First-principles data

Compound  Space group  Method  Theoretical band gap [eV]
PdCl2  P-3m1  r2SCAN+rVV10  1.15